Q: What does r2SCAN on HSE06 geometries give for As on Ga's site next to Be on Ga's site in zinc-blende GaAs (F-43m) (charge 0, spin 1/2, about Cs symmetry, nucleus: As with 1 Be at 2.29 Å, 2 Ga at 2.47 Å and 1 As at 2.54 Å, 4.31 Å from the atom with the most spin)?
A: The CQ(⁷⁵As) is 146 MHz and the ∫(ρ↑ − ρ↓) dV over the atom's Voronoi cell is 0.178 electrons.

Task: estimate the HSE06 hybrid DFT result for the N_O–As_Ge pair in rutile GeO₂ (P4₂/mnm) (charge +1, spin 1/2, about Cs symmetry, nucleus: As with 5 O at 1.81 to 1.86 Å and 1 N at 1.88 Å, part of the defect, 1.88 Å from the atom with the most spin).
Answer: CQ(⁷⁵As) -65.1 MHz, EFG asymmetry (Vxx − Vyy)/Vzz 0.57, ∫(ρ↑ − ρ↓) dV over the atom's Voronoi cell -0.008 electrons, s contribution to the site's PAW-sphere spin magnetisation -0.005 electrons and spin-up minus spin-down p occupation in the atom's PAW sphere -0.010 electrons